Compound	Space group	Method	E_f [eV per atom]
InGaO3	R3c	r²SCAN	-1.9